Calculated properties

Compound	Space group	System	Functional	Result
Ta7Se12	C2/m, No. 12	P-on-Se substitution (site 2 of 4), 1 in 24	r²SCAN+D3(BJ)	electronic DOS in a window of about ±0.4 eV centered on the Fermi energy 0.473 states/eV per atom
NaBi2TaO6	R3, No. 146	neutral Ta monovacancy, 40-atom cell	OFR2	total magnetic moment per cell 0.994 Bohr magnetons; largest on-site spin moment 0.058 Bohr magnetons